[TASK] regular Ga atom (as a self-trapping site) near the interface of amorphous Al2O3 on amorphous InGa3Zn2O8, within a-InGa3Zn2O8, 1.1 Å beyond interface 1, first shell of 4 O (remark: one site in one model; shallow levels aren't counted): stable charge state across the a-InGa3Zn2O8 band gap = 0.00 e